Relaxed structures from a DFT study of interstitial H in amorphous In-W-Zn oxide (In:W:Zn = 3:1:2)

They can include metastable forms and reference structures, such as a clean host or a free molecule. Learned potentials proposed many of the starting structures, and made any amorphous part.

A periodic cell (HIn30O95W10Zn20, charge +1), relaxed in r2SCAN:
156
Lattice="12.6643 0 0 0 12.6643 0 0 0 12.6643" pbc="T T T"
O 6.769 4.207 0.038
O 9.019 0.681 0.214
O 10.357 8.817 0.231
O 1.963 4.565 0.261
O 3.269 1.009 0.369
Zn 5.242 1.008 0.369
In 8.007 2.461 0.392
W 2.385 2.732 0.36
H 3.194 9.761 0.401
O 5.459 11.752 0.4
In 1.922 12.039 0.36
W 4.821 7.658 0.742
O 8.15 10.137 0.725
In 7.973 5.747 0.923
Zn 0.28 5.075 1.238
O 0.439 10.297 1.212
O 9.315 4.157 1.306
Zn 10.452 0.044 1.386
O 4.163 6.052 1.44
O 3.21 8.7 1.466
In 1.117 8.299 1.609
O 6.274 2.053 1.75
O 11.972 3.332 1.688
In 5.382 4.069 1.721
O 8.367 7.55 1.841
W 9.416 9.013 1.792
In 6.368 10.472 1.847
O 1.785 2.475 2.006
O 5.695 8.164 2.279
O 1.16 6.365 2.379
O 9.64 1.952 2.541
O 2.116 11.966 2.467
O 11.868 0.265 2.637
W 10.53 3.462 2.668
O 6.874 5.293 2.651
O 9.996 10.707 2.722
O 10.699 8.151 2.83
Zn 3.063 10.207 2.929
In 0.139 11.104 3.095
O 7.455 12.12 3.052
O 3.904 3.899 3.219
O 10.708 5.452 3.195
In 3.011 5.824 3.238
O 7.925 9.533 3.2
O 4.853 10.596 3.297
In 2.453 1.125 3.473
O 1.406 9.318 3.535
In 6.428 1.176 3.681
In 6.767 7.029 3.731
O 4.379 0.988 4.05
W 8.713 11.124 4.141
O 11.131 3.134 4.404
W 10.61 6.824 4.392
O 4.799 6.211 4.466
O 9.631 12.547 4.639
In 11.642 0.891 4.688
O 6.738 2.981 4.653
O 8.901 7.147 4.66
O 1.046 1.577 4.845
In 5.045 4.128 5.017
Zn 1.112 8.157 5.05
In 5.391 9.723 5.044
O 12.199 11.463 5.012
O 2.117 6.517 5.142
O 11.818 8.063 5.083
O 7.115 10.998 5.328
O 6.498 8.074 5.499
O 9.397 9.94 5.493
O 2.308 11.543 5.459
Zn 4.351 0.447 5.871
O 10.879 5.737 5.863
O 6.378 0.69 6.043
O 3.612 8.905 6.021
Zn 1.616 4.962 6.081
Zn 3.957 6.947 6.066
In 11.418 10.085 6.235
O 3.373 4.177 6.287
O 9.407 2.15 6.441
Zn 8.155 8.657 6.358
In 10.933 3.572 6.541
O 4.707 11.175 6.484
In 7.409 2.537 6.647
W 2.704 10.434 6.726
O 11.81 1.443 6.795
O 1.102 9.413 6.8
In 1.25 1.81 6.919
O 0.403 3.865 7.05
O 6.158 4.277 6.991
O 3.292 1.389 7.101
W 6.724 11.706 7.129
O 8.353 12.236 7.473
O 8.458 7.214 7.613
O 11.083 8.629 7.696
O 6.973 9.951 7.709
O 4.608 6.414 7.793
O 0.293 6.277 7.928
In 10.07 0.763 8.005
In 6.769 6.095 7.981
In 10.418 6.577 7.988
O 11.134 11.472 7.961
In 4.259 4.144 8.197
O 9.961 4.568 8.173
O 2.618 11.294 8.286
O 5.765 12.477 8.517
O 8.001 2.148 8.66
In 0.335 8.313 8.697
O 2.22 3.852 8.878
In 3.563 0.688 9.023
O 1.364 0.995 8.986
W 0.742 4.821 9.006
Zn 10.418 9.983 9.058
O 4.779 2.453 9.383
O 2.292 8.275 9.351
In 0.098 11.987 9.406
Zn 8.788 3.743 9.499
Zn 7.261 9.303 9.524
In 4.265 7.429 9.64
O 6.408 7.577 9.615
O 7.086 4.79 9.716
O 11.346 0.969 9.789
O 12.154 3.826 9.765
In 7.01 0.82 9.878
O 11.242 7.211 9.931
O 12.292 9.948 9.891
O 8.862 12.585 10.115
Zn 0.214 2.052 10.218
O 4.297 5.215 10.242
O 4.534 9.581 10.158
O 9.072 9.463 10.309
O 1.284 5.819 10.427
O 6.73 10.956 10.748
O 4.188 12.308 10.738
Zn 7.179 6.349 10.894
In 5.61 3.648 10.959
Zn 10.029 1.131 11.204
Zn 9.817 7.829 11.176
Zn 2.264 8.849 11.181
O 9.378 3.065 11.288
Zn 12.437 6.739 11.398
W 5.002 10.812 11.378
O 0.734 11.866 11.416
O 6.446 1.736 11.613
Zn 2.947 5.551 11.603
O 8.929 6.214 11.733
In 8.758 11.211 11.707
O 3.616 7.426 11.788
O 1.163 2.196 11.851
Zn 10.27 4.574 11.99
In 12.137 10.181 12.031
O 0.643 8.293 12.167
O 3.045 10.38 12.266
O 10.7 11.581 12.359
O 11.668 5.586 12.63
O 6.211 6.824 12.566
O 5.378 9.339 12.647
O 4.162 3.327 12.659

A periodic cell (HIn30O95W10Zn20, charge +1), relaxed in HSE06:
156
Lattice="12.6643 0 0 0 12.6643 0 0 0 12.6643" pbc="T T T"
O 6.77 4.208 0.03
O 9.046 0.714 0.192
O 1.969 4.548 0.244
O 3.261 1.006 0.342
O 10.333 8.822 0.265
In 1.944 12.035 0.349
Zn 5.239 1.017 0.362
In 7.996 2.462 0.357
W 2.395 2.732 0.35
H 3.206 9.763 0.383
O 5.443 11.756 0.393
W 4.825 7.667 0.748
O 8.148 10.176 0.729
In 7.967 5.744 0.941
Zn 0.291 5.082 1.239
O 0.445 10.278 1.221
O 9.306 4.154 1.347
Zn 10.469 0.038 1.373
O 4.153 6.071 1.432
O 3.217 8.715 1.443
In 1.146 8.296 1.601
O 6.284 2.063 1.747
In 5.387 4.073 1.702
O 11.987 3.35 1.765
O 8.331 7.576 1.818
W 9.384 9.022 1.806
In 6.376 10.508 1.837
O 1.834 2.481 2.001
O 5.674 8.147 2.282
O 1.199 6.373 2.364
O 2.126 11.964 2.449
O 9.696 1.931 2.528
O 11.895 0.238 2.635
O 6.861 5.3 2.65
W 10.52 3.457 2.686
O 9.965 10.725 2.728
O 10.625 8.171 2.863
Zn 3.079 10.204 2.912
In 0.17 11.088 3.092
O 7.452 12.146 3.084
O 3.948 3.923 3.219
O 10.726 5.464 3.214
In 3.035 5.825 3.237
O 7.901 9.562 3.195
O 4.872 10.583 3.284
In 2.46 1.113 3.458
O 1.425 9.304 3.525
In 6.415 1.198 3.677
In 6.75 7.03 3.73
O 4.377 0.979 4.039
W 8.716 11.142 4.14
O 11.046 3.13 4.441
W 10.585 6.809 4.409
O 4.81 6.213 4.471
O 8.875 7.114 4.649
In 11.674 0.87 4.654
O 6.747 2.962 4.693
O 9.629 12.55 4.653
O 1.06 1.57 4.824
In 5.079 4.151 5.017
Zn 1.117 8.124 5.027
In 5.411 9.755 5.038
O 12.189 11.429 4.989
O 2.13 6.484 5.135
O 11.815 8.036 5.063
O 7.131 11.014 5.345
O 6.49 8.098 5.473
O 9.399 9.945 5.477
O 2.305 11.526 5.456
Zn 4.351 0.442 5.865
O 10.838 5.743 5.876
O 3.63 8.917 5.997
O 6.369 0.686 6.054
Zn 1.655 4.902 6.059
Zn 3.971 6.964 6.065
In 11.417 10.054 6.209
O 3.414 4.149 6.278
Zn 8.142 8.659 6.345
O 4.709 11.173 6.483
O 9.396 2.159 6.643
In 10.921 3.569 6.569
O 11.825 1.41 6.741
In 7.378 2.526 6.691
W 2.716 10.426 6.709
O 1.133 9.384 6.786
In 1.241 1.788 6.901
O 0.393 3.849 7.033
O 6.165 4.316 6.984
O 3.258 1.344 7.095
W 6.735 11.727 7.136
O 8.346 12.272 7.497
O 8.454 7.22 7.61
O 11.115 8.614 7.685
O 6.985 9.983 7.71
O 4.616 6.431 7.798
O 0.252 6.271 7.945
In 10.17 0.671 7.966
In 6.77 6.11 7.997
In 10.405 6.586 8.014
O 11.181 11.425 7.955
In 4.272 4.173 8.191
O 9.978 4.582 8.198
O 2.604 11.258 8.268
O 5.764 12.477 8.512
O 7.731 2.258 8.723
In 0.364 8.314 8.672
O 2.219 3.914 8.824
In 3.557 0.705 9.022
O 1.365 0.968 8.977
W 0.728 4.824 8.996
Zn 10.46 9.931 9.071
O 4.675 2.489 9.401
O 2.297 8.243 9.359
In 0.133 11.956 9.423
Zn 8.748 3.74 9.473
Zn 7.259 9.32 9.525
In 4.277 7.427 9.647
O 6.41 7.593 9.619
O 12.178 3.789 9.738
O 7.069 4.832 9.727
O 11.365 0.928 9.772
In 7.009 0.779 9.896
O 11.206 7.234 9.944
O 12.331 9.931 9.901
O 8.866 12.598 10.113
Zn 0.231 2.025 10.217
O 4.305 5.223 10.237
O 4.55 9.579 10.17
O 9.075 9.482 10.313
O 1.255 5.799 10.424
O 4.185 12.285 10.712
O 6.725 10.98 10.764
In 5.616 3.642 10.929
Zn 7.164 6.362 10.914
Zn 10.021 1.17 11.165
Zn 9.796 7.845 11.207
Zn 2.262 8.827 11.187
O 9.368 3.086 11.275
Zn 12.417 6.745 11.393
W 5 10.811 11.376
O 0.73 11.859 11.436
O 6.433 1.74 11.599
Zn 2.945 5.558 11.59
In 8.777 11.221 11.704
O 8.912 6.225 11.767
O 3.624 7.426 11.787
O 1.166 2.191 11.864
Zn 10.251 4.598 11.989
In 12.148 10.178 12.047
O 0.636 8.293 12.175
O 3.051 10.383 12.254
O 10.704 11.557 12.368
O 11.679 5.569 12.625
O 6.202 6.835 12.58
O 4.164 3.318 12.656
O 5.375 9.347 12.655

A periodic cell (HIn30O95W10Zn20, charge +1), relaxed in r2SCAN:
156
Lattice="12.6643 0 0 0 12.6643 0 0 0 12.6643" pbc="T T T"
O 6.802 4.106 0.012
O 5.333 9.266 0.075
O 9.019 0.619 0.164
W 2.441 2.737 0.181
O 1.991 4.575 0.213
Zn 5.266 0.968 0.339
O 10.402 8.739 0.25
O 3.298 1.005 0.374
In 8.022 2.403 0.378
In 2.011 11.985 0.428
O 5.431 11.706 0.457
O 8.181 10.032 0.723
W 4.804 7.594 0.777
In 7.909 5.714 0.877
Zn 0.274 4.952 1.23
O 9.323 4.188 1.25
O 0.591 10.296 1.319
O 4.328 5.795 1.407
Zn 10.422 12.643 1.373
In 1.12 8.231 1.645
O 11.868 3.248 1.717
In 5.404 3.986 1.703
O 3.199 8.043 1.721
O 6.259 1.994 1.767
O 1.626 2.5 1.751
W 9.442 8.94 1.792
In 6.383 10.335 1.813
O 8.44 7.449 1.868
O 5.794 8.042 2.272
O 1.054 6.27 2.41
O 9.434 1.976 2.514
O 2.064 12.359 2.533
O 11.784 0.257 2.649
W 10.415 3.445 2.658
O 6.929 5.16 2.683
O 9.989 10.651 2.722
O 10.754 8.111 2.847
O 7.435 12.037 3.044
In 3.032 5.922 3.083
In 0.31 11.254 3.139
O 10.668 5.404 3.206
O 7.935 9.455 3.21
O 4.823 10.346 3.241
O 3.787 3.717 3.258
Zn 3.599 11.694 3.385
In 2.571 1.846 3.464
H 2.373 9.306 3.553
In 6.509 1.137 3.691
In 6.83 6.925 3.723
O 1.415 9.188 3.653
O 4.344 0.781 3.941
W 8.727 11.065 4.122
O 10.97 3.074 4.417
O 4.78 6.156 4.391
W 10.623 6.791 4.387
O 9.601 12.517 4.629
In 11.618 0.907 4.659
O 6.7 2.927 4.694
O 8.922 7.111 4.67
O 1.057 1.728 4.799
In 5.061 4.142 5.014
In 5.433 9.573 5.012
O 12.246 11.477 5.026
O 2.138 6.446 5.106
O 11.806 8.055 5.117
Zn 1.054 7.998 5.225
O 7.115 10.894 5.311
O 2.405 11.415 5.273
O 6.531 7.942 5.519
O 9.421 9.91 5.499
Zn 4.388 0.445 5.876
O 10.914 5.715 5.862
O 6.373 0.631 5.966
Zn 1.613 4.871 6.012
Zn 3.935 6.843 6.036
O 3.657 8.824 6.056
In 11.439 10.074 6.234
O 3.386 4.145 6.266
Zn 8.186 8.618 6.359
O 4.73 11.115 6.372
O 9.352 2.119 6.627
In 10.89 3.542 6.557
W 2.755 10.38 6.649
O 11.794 1.409 6.747
In 7.329 2.475 6.731
O 1.151 9.38 6.794
In 1.222 1.8 6.887
O 3.265 1.361 7.029
O 0.369 3.857 7.024
O 6.154 4.3 6.97
W 6.717 11.623 7.093
O 8.336 12.193 7.429
O 8.499 7.189 7.601
O 11.129 8.626 7.723
O 6.952 9.906 7.729
O 4.596 6.417 7.78
O 0.328 6.316 7.892
In 10.094 0.65 8.01
In 6.781 6.115 7.962
In 10.447 6.563 7.996
O 11.17 11.426 7.975
In 4.257 4.187 8.196
O 9.931 4.558 8.171
O 2.702 11.284 8.172
O 5.731 12.437 8.431
O 7.721 2.141 8.764
O 2.205 3.873 8.815
In 0.354 8.321 8.778
O 1.355 0.929 8.914
In 3.559 0.709 8.979
W 0.747 4.861 8.976
Zn 10.417 9.953 9.083
O 4.687 2.474 9.355
O 2.308 8.325 9.444
Zn 8.739 3.674 9.458
In 0.101 11.968 9.503
In 4.277 7.44 9.641
O 6.415 7.58 9.587
Zn 7.134 9.383 9.633
O 12.136 3.873 9.71
O 7.093 4.803 9.689
O 11.369 0.958 9.783
In 6.999 0.587 9.928
O 11.287 7.199 9.944
O 12.286 9.95 9.969
O 8.95 12.529 10.037
Zn 0.202 2.098 10.065
O 4.335 5.211 10.216
O 4.662 9.589 10.159
O 9.048 9.433 10.308
O 1.301 5.837 10.403
O 4.252 12.358 10.693
O 6.723 11.024 10.842
In 5.683 3.587 10.882
Zn 7.165 6.355 10.874
Zn 10.014 1.133 11.162
Zn 9.816 7.813 11.159
O 9.371 3.03 11.256
Zn 2.312 8.843 11.316
Zn 12.455 6.713 11.438
O 1.393 2.262 11.514
W 4.835 10.82 11.459
O 0.712 11.9 11.529
O 6.456 1.66 11.593
Zn 2.996 5.532 11.568
O 8.928 6.2 11.707
In 8.754 11.162 11.696
O 3.648 7.402 11.792
Zn 10.235 4.57 11.951
In 12.189 10.171 12.127
O 0.643 8.281 12.229
O 3.086 10.428 12.169
O 10.682 11.479 12.421
O 4.21 3.299 12.573
O 11.706 5.48 12.588
O 6.204 6.73 12.552

A periodic cell (HIn30O95W10Zn20, charge +1), relaxed in HSE06:
156
Lattice="12.6643 0 0 0 12.6643 0 0 0 12.6643" pbc="T T T"
O 6.8 4.103 0.009
O 5.374 9.266 0.064
O 9.033 0.649 0.158
W 2.442 2.722 0.175
O 1.989 4.544 0.18
O 3.293 0.997 0.347
Zn 5.267 0.976 0.34
O 10.379 8.746 0.281
In 8.009 2.406 0.357
O 5.427 11.711 0.44
In 2.03 11.968 0.416
O 8.186 10.079 0.722
W 4.797 7.628 0.794
In 7.894 5.718 0.889
Zn 0.293 4.972 1.216
O 9.32 4.21 1.303
O 0.577 10.285 1.329
O 4.275 5.839 1.444
Zn 10.43 12.642 1.364
In 1.145 8.24 1.631
O 3.207 8.193 1.571
In 5.386 4.018 1.675
O 6.25 2.019 1.772
O 1.664 2.499 1.754
O 11.886 3.271 1.764
O 8.394 7.485 1.839
W 9.408 8.953 1.8
In 6.395 10.377 1.792
O 5.754 8.028 2.296
O 1.129 6.285 2.38
O 9.488 1.975 2.509
O 2.071 12.341 2.509
O 11.796 0.249 2.654
W 10.422 3.45 2.671
O 6.899 5.165 2.673
O 9.966 10.67 2.724
O 10.672 8.132 2.882
In 3.031 5.821 3.14
In 0.322 11.256 3.129
O 7.444 12.078 3.072
O 10.716 5.422 3.228
O 7.908 9.494 3.193
O 4.858 10.379 3.223
O 3.796 3.711 3.274
Zn 3.608 11.704 3.377
In 2.573 1.844 3.471
O 1.442 9.157 3.639
H 2.396 9.279 3.555
In 6.493 1.161 3.69
In 6.796 6.909 3.726
O 4.337 0.795 3.947
W 8.731 11.085 4.117
O 10.931 3.082 4.439
O 4.785 6.12 4.413
W 10.596 6.784 4.402
In 11.635 0.902 4.641
O 8.888 7.066 4.65
O 9.61 12.512 4.646
O 6.713 2.919 4.722
O 1.065 1.732 4.796
In 5.087 4.129 5.039
In 5.457 9.61 4.985
O 12.249 11.45 5.005
O 2.144 6.405 5.119
O 11.805 8.032 5.095
Zn 1.056 7.967 5.201
O 7.133 10.916 5.317
O 2.42 11.403 5.266
O 6.513 7.967 5.482
O 9.419 9.906 5.474
Zn 4.388 0.436 5.886
O 10.872 5.729 5.878
O 6.368 0.639 5.978
Zn 1.646 4.821 6.036
Zn 3.961 6.863 6.039
O 3.682 8.834 6.017
In 11.427 10.061 6.21
O 3.416 4.099 6.273
Zn 8.168 8.609 6.338
O 4.749 11.113 6.361
In 10.884 3.548 6.575
W 2.768 10.363 6.626
O 11.795 1.385 6.713
O 9.354 2.139 6.748
In 7.325 2.463 6.759
O 1.184 9.355 6.775
In 1.206 1.772 6.884
O 3.229 1.317 7.033
O 0.357 3.834 7.031
O 6.164 4.301 6.986
W 6.727 11.634 7.094
O 8.331 12.218 7.434
O 8.488 7.182 7.588
O 11.156 8.618 7.706
O 6.968 9.931 7.727
O 4.608 6.416 7.785
O 0.304 6.304 7.911
In 10.141 0.606 7.989
In 6.785 6.106 7.991
In 10.431 6.573 8.01
O 11.186 11.4 7.966
O 2.721 11.247 8.144
In 4.266 4.187 8.202
O 9.952 4.571 8.191
O 5.742 12.435 8.423
O 7.595 2.198 8.802
O 2.202 3.919 8.788
In 0.369 8.323 8.765
O 1.348 0.895 8.913
In 3.549 0.703 8.978
W 0.737 4.864 8.985
Zn 10.443 9.917 9.083
O 4.628 2.475 9.369
O 2.307 8.3 9.444
Zn 8.727 3.674 9.451
In 0.098 11.952 9.525
In 4.284 7.431 9.641
O 6.414 7.579 9.588
Zn 7.137 9.383 9.63
O 12.153 3.852 9.71
O 7.091 4.817 9.707
O 11.373 0.933 9.773
In 6.995 0.584 9.925
O 11.261 7.22 9.946
O 12.302 9.944 9.97
O 8.938 12.55 10.039
Zn 0.211 2.078 10.062
O 4.349 5.189 10.202
O 4.672 9.584 10.166
O 9.051 9.446 10.308
O 1.282 5.826 10.406
O 4.256 12.33 10.665
O 6.725 11.034 10.843
In 5.69 3.569 10.859
Zn 7.124 6.354 10.906
Zn 10.003 1.161 11.142
Zn 9.794 7.823 11.181
O 9.368 3.052 11.264
Zn 2.33 8.818 11.325
Zn 12.44 6.729 11.431
W 4.846 10.813 11.446
O 1.376 2.233 11.54
O 0.717 11.878 11.541
O 6.451 1.661 11.584
Zn 3.012 5.53 11.562
O 8.904 6.212 11.732
In 8.764 11.172 11.683
O 3.676 7.383 11.759
Zn 10.217 4.602 11.972
In 12.19 10.172 12.137
O 0.638 8.294 12.231
O 3.109 10.43 12.159
O 10.682 11.473 12.412
O 4.205 3.295 12.576
O 11.707 5.496 12.594
O 6.176 6.714 12.58

A periodic cell (HIn30O95W10Zn20, charge +1), relaxed in r2SCAN:
156
Lattice="12.6643 0 0 0 12.6643 0 0 0 12.6643" pbc="T T T"
O 6.801 4.174 0.011
O 5.409 9.299 0.076
O 8.984 0.646 0.151
O 2.004 4.588 0.222
W 2.43 2.742 0.302
O 10.391 8.796 0.255
Zn 5.242 1.022 0.385
In 8.017 2.447 0.377
In 1.988 11.955 0.434
O 3.263 0.995 0.461
O 5.425 11.749 0.469
W 4.704 7.618 0.566
O 8.194 10.125 0.758
In 7.947 5.756 0.897
Zn 0.305 5.059 1.238
O 0.509 10.331 1.229
O 9.341 4.21 1.276
Zn 10.399 0.066 1.373
O 4.316 5.916 1.375
O 3.29 8.278 1.596
O 11.948 3.326 1.728
In 5.418 4.052 1.704
In 1.203 8.343 1.658
O 6.294 2.048 1.765
W 9.436 8.994 1.808
O 1.738 2.567 1.935
O 8.396 7.527 1.872
In 6.391 10.458 1.856
O 5.737 8.115 2.33
O 1.168 6.361 2.372
O 9.558 1.968 2.45
O 11.794 0.288 2.635
W 10.477 3.467 2.65
O 2.037 12.109 2.559
O 6.938 5.231 2.679
H 5.062 8.665 2.804
O 10.024 10.681 2.767
O 10.726 8.14 2.855
In 3.071 5.844 3.123
In 0.059 11.133 3.082
O 7.425 12.078 3.058
O 3.906 3.832 3.227
O 10.731 5.437 3.206
O 7.939 9.522 3.224
In 2.512 1.354 3.428
O 4.804 10.218 3.356
Zn 2.973 10.626 3.405
O 1.411 9.374 3.561
In 6.446 1.166 3.69
In 6.838 6.967 3.757
O 4.388 0.778 3.952
W 8.718 11.102 4.167
O 10.981 3.086 4.42
O 4.804 6.213 4.422
W 10.632 6.806 4.401
O 9.596 12.564 4.636
In 11.645 0.909 4.671
O 6.731 2.937 4.718
O 8.926 7.128 4.669
O 1.059 1.638 4.814
In 5.067 4.146 5.008
Zn 1.1 8.121 4.995
O 12.205 11.483 5.027
O 2.124 6.505 5.088
O 11.829 8.052 5.114
In 5.45 9.639 5.219
O 7.123 10.97 5.346
O 2.4 11.381 5.376
O 9.42 9.944 5.524
O 6.563 7.978 5.561
Zn 4.322 0.373 5.813
O 10.892 5.716 5.872
O 6.354 0.652 6.03
Zn 1.597 4.943 6.015
Zn 3.906 6.849 6.04
O 3.67 8.835 6.238
In 11.454 10.071 6.246
O 3.377 4.221 6.266
Zn 8.201 8.664 6.42
O 4.713 11.154 6.512
In 10.893 3.551 6.565
O 9.357 2.137 6.684
In 7.332 2.502 6.749
O 11.811 1.443 6.766
O 1.098 9.392 6.811
W 2.704 10.359 6.771
In 1.25 1.821 6.892
O 3.288 1.357 7.028
O 0.388 3.879 7.028
O 6.151 4.323 6.975
W 6.722 11.722 7.148
O 8.354 12.249 7.482
O 8.503 7.203 7.626
O 11.092 8.635 7.723
O 6.968 9.957 7.721
O 4.609 6.43 7.772
O 0.278 6.309 7.896
In 10.146 0.668 8.037
In 6.786 6.133 7.963
In 10.446 6.569 8.007
O 11.206 11.442 7.978
In 4.258 4.207 8.185
O 9.964 4.564 8.203
O 2.59 11.298 8.279
O 5.752 12.487 8.515
O 7.668 2.221 8.799
O 2.21 3.894 8.84
In 0.331 8.305 8.752
O 1.391 1.002 8.948
In 3.586 0.743 8.986
W 0.728 4.848 8.968
Zn 10.426 9.983 9.084
O 4.669 2.524 9.377
O 2.315 8.371 9.378
Zn 8.746 3.707 9.478
In 0.177 11.973 9.458
In 4.279 7.502 9.56
O 6.414 7.62 9.591
Zn 7.146 9.425 9.62
O 12.16 3.847 9.749
O 7.101 4.853 9.71
O 11.414 0.951 9.806
O 12.308 9.949 9.936
In 7.037 0.65 9.975
O 11.286 7.224 9.956
O 8.972 12.573 10.044
Zn 0.246 2.083 10.161
O 4.34 5.257 10.213
O 4.659 9.623 10.171
O 9.056 9.473 10.316
O 1.288 5.868 10.374
O 4.245 12.392 10.723
In 5.682 3.625 10.889
Zn 7.193 6.409 10.88
O 6.731 11.062 10.851
Zn 10.058 1.142 11.184
Zn 9.824 7.848 11.169
Zn 2.26 8.973 11.211
O 9.391 3.052 11.276
Zn 12.472 6.762 11.447
Zn 2.937 5.463 11.478
W 4.859 10.862 11.47
O 0.765 11.866 11.474
O 6.436 1.706 11.62
O 1.274 2.226 11.733
O 8.949 6.229 11.72
O 3.627 7.42 11.711
In 8.764 11.203 11.707
Zn 10.263 4.593 11.959
In 12.152 10.187 12.071
O 0.696 8.308 12.213
O 3.113 10.428 12.182
O 10.699 11.56 12.399
O 4.198 3.285 12.605
O 11.716 5.53 12.597
O 6.256 6.816 12.588

A periodic cell (HIn30O95W10Zn20, charge +1), relaxed in HSE06:
156
Lattice="12.6643 0 0 0 12.6643 0 0 0 12.6643" pbc="T T T"
O 6.795 4.181 0.01
O 5.41 9.306 0.08
O 9.009 0.684 0.156
O 2.013 4.559 0.221
W 2.428 2.726 0.32
O 10.37 8.8 0.28
O 3.247 0.98 0.419
Zn 5.236 1.033 0.373
In 8.005 2.456 0.355
In 1.994 11.939 0.413
O 5.418 11.756 0.452
W 4.705 7.635 0.576
O 8.193 10.161 0.757
In 7.943 5.758 0.914
Zn 0.32 5.069 1.239
O 0.498 10.312 1.234
O 9.335 4.207 1.317
Zn 10.42 0.056 1.366
O 4.301 5.948 1.381
In 1.214 8.336 1.638
O 3.29 8.334 1.559
In 5.414 4.071 1.69
O 6.295 2.061 1.756
O 11.967 3.339 1.773
O 8.366 7.557 1.845
W 9.408 9.006 1.812
In 6.401 10.503 1.838
O 1.8 2.548 1.965
O 5.713 8.107 2.333
O 1.211 6.371 2.36
O 9.618 1.964 2.471
O 2.055 12.065 2.533
O 11.819 0.263 2.645
W 10.49 3.468 2.667
O 6.922 5.248 2.674
H 5.085 8.715 2.793
O 9.998 10.694 2.767
O 10.661 8.158 2.878
In 3.09 5.842 3.139
In 0.076 11.114 3.082
O 7.418 12.104 3.081
O 3.95 3.878 3.224
O 10.751 5.452 3.221
O 7.915 9.553 3.208
O 4.826 10.225 3.331
In 2.484 1.269 3.441
Zn 2.977 10.551 3.358
O 1.407 9.344 3.549
In 6.429 1.189 3.678
In 6.808 6.972 3.755
O 4.383 0.823 3.971
W 8.717 11.115 4.159
O 10.971 3.099 4.438
O 4.817 6.21 4.441
W 10.605 6.801 4.41
O 9.596 12.557 4.638
In 11.654 0.894 4.661
O 6.736 2.93 4.73
O 8.898 7.094 4.652
O 1.058 1.602 4.822
In 5.093 4.155 5.005
Zn 1.09 8.085 4.985
O 12.195 11.456 5.013
O 2.139 6.481 5.094
O 11.814 8.039 5.095
In 5.465 9.683 5.196
O 7.138 10.995 5.354
O 2.413 11.365 5.357
O 6.55 8.018 5.526
O 9.414 9.946 5.503
Zn 4.337 0.39 5.83
O 10.86 5.73 5.877
O 6.358 0.665 6.05
Zn 1.646 4.89 6.004
Zn 3.928 6.871 6.046
O 3.692 8.852 6.21
In 11.436 10.063 6.234
O 3.421 4.186 6.263
Zn 8.179 8.664 6.41
O 4.731 11.165 6.504
In 10.896 3.561 6.574
O 11.809 1.428 6.744
O 9.366 2.16 6.748
W 2.713 10.353 6.745
In 7.341 2.504 6.751
O 1.124 9.376 6.801
In 1.23 1.794 6.898
O 3.251 1.326 7.042
O 0.391 3.866 7.018
O 6.171 4.331 6.979
W 6.735 11.736 7.151
O 8.355 12.27 7.487
O 8.494 7.199 7.619
O 11.114 8.63 7.711
O 6.984 9.982 7.722
O 4.621 6.428 7.781
O 0.252 6.301 7.92
In 10.175 0.651 8.015
In 6.791 6.125 7.987
In 10.435 6.58 8.019
O 11.21 11.43 7.977
In 4.277 4.208 8.181
O 9.986 4.579 8.214
O 2.605 11.274 8.247
O 5.768 12.486 8.514
In 0.343 8.309 8.741
O 7.612 2.256 8.801
O 2.22 3.937 8.802
In 3.576 0.744 8.99
O 1.382 0.973 8.96
W 0.727 4.844 8.96
Zn 10.445 9.954 9.088
O 4.635 2.53 9.383
O 2.312 8.328 9.388
Zn 8.74 3.712 9.468
In 0.155 11.965 9.477
In 4.283 7.486 9.568
O 6.411 7.614 9.597
Zn 7.149 9.419 9.618
O 12.187 3.815 9.722
O 7.092 4.857 9.721
O 11.405 0.939 9.797
O 12.324 9.944 9.938
In 7.033 0.671 9.961
O 11.262 7.245 9.958
O 8.945 12.587 10.061
Zn 0.254 2.058 10.185
O 4.343 5.247 10.215
O 4.656 9.608 10.185
O 9.057 9.482 10.318
O 1.269 5.838 10.379
O 4.252 12.365 10.693
In 5.672 3.622 10.883
Zn 7.169 6.398 10.905
O 6.723 11.048 10.86
Zn 10.039 1.17 11.168
Zn 9.807 7.856 11.19
Zn 2.269 8.958 11.216
O 9.384 3.076 11.276
Zn 12.46 6.764 11.434
Zn 2.935 5.465 11.48
W 4.868 10.855 11.456
O 0.745 11.86 11.485
O 6.433 1.718 11.605
O 8.931 6.236 11.747
O 3.641 7.413 11.717
In 8.764 11.21 11.7
O 1.237 2.217 11.791
Zn 10.249 4.615 11.983
In 12.149 10.185 12.078
O 0.688 8.313 12.21
O 3.119 10.436 12.165
O 10.689 11.542 12.397
O 4.19 3.266 12.614
O 11.726 5.532 12.601
O 6.242 6.822 12.607
